r²SCAN+rVV10 with HSE06 band edges run on ordered CdTe0.875Se0.125 (space group No. 216), tellurium antisite on the selenium site (TeSe), in the growth environment that most promotes this defect (remark: Its formation energy is below zero at every Fermi level, so either the crystal takes up this defect in bulk, or a competing phase that would limit it isn't listed) finished: defect formation energy with EF halfway between the VBM and CBM = -0.13 eV
r²SCAN+rVV10 run on Cu(IO3)2 (space group P21/m), (100) surface, ending in O over I and 4 O, from the bulk band edges finished: CBM depth below vacuum = 5.81 eV
r²SCAN with HSE06 band edges run on ordered Ga0.25Al0.75As (space group No. 215), aluminum antisite on the gallium site (AlGa), in the growth environment that most promotes this defect finished: formation energy at the VBM for charge state 0 = -0.01 eV
r²SCAN run on Ba2YCu5S6 (space group C2/m), (10-1) surface, ending in Cu over 2 S finished: half the trace of the surface stress tensor (tensile positive) = 0.1 N/m